formula, case, method, remark, result
gas-phase reaction ZrCl3(SMe) → ZrCl3 + SMe, -, PBE0-D3(BJ), -, "Zr-L bond length in the reactant (L = leaving ligand, bound through S) 2.380 Å; total Wiberg-Mayer bond order to the leaving ligand 1.13; k_rel (relaxed force constant) of the bond undergoing dissociation 228 N/m; Σq_Bader over the atoms of the leaving ligand, reactant state -0.45 e; electronic dissociation energy to unrelaxed fragments 376 kJ/mol"
interstitial H near the a-HfO₂/a-In₃GaZn₂O₈ interface, "3.0 Å into the amorphous In3GaZn2O8 from interface 1, bonded to 1 O at charge +1, bonded to 2 O at charge -1, Fermi level at the VBM of amorphous In3GaZn2O8, against H2 molecules", HSE, "one site in one model; the H stays a proton, with its electrons on the stack's own atoms; its depth differs with its charge; not checked against measurements", "formation energy, charge state -1 3.40 eV"
anatase polymorph of TiO₂ with 1 Lu and 1 Ta incorporated substitutionally at Ti sites for every 8 formula units, "lowest arrangement found, stress-free, space group P2, the ideal anatase cell's axes a ≤ b", r2SCAN+rVV10, not checked against measurements; functionals disagree on whether it's polar; its symmetry isn't settled; includes local shifts around the defects, average polar displacement of Ti along a 0.016 Å; average polar displacement of Ti along b 0.016 Å; average polar displacement of Ti along c 0.000 Å
NH₃-aided aqueous reaction of water with the GaAs model cluster Ga(OH)₂(H₂O)-AsH₂ that breaks the Ga–As bond, "3 further explicit waters, etchant at 1 mol/L, hydrolysis", r2SCAN-D4/SMD//B3LYP-D4, this method missed its lab check; a structure keeps a stray imaginary mode; includes the metal's uptake of water; the metal may hold too few waters, "Gibbs energy of the reaction intermediate referenced to the infinitely separated reactants (bond still intact, nothing newly coordinated to the metal except water, 25 °C) 32.8 kJ/mol"